TASK on r2SCAN geometries predicts that hexagonal GaN (P63mc) with As substituting for 2.78% of the N atoms (1.2×10²¹ cm⁻³) (periodic array of neutral dopants, at the undoped r2SCAN lattice, no spin-orbit coupling) (remark: not checked against measurements) has a host-core-aligned shift of the conduction band minimum (CBM) with doping of 0.054 eV, a retained spectral weight at the conduction band minimum (CBM) of 95 % and an arsenic character of the conduction band edge of 0.8 %.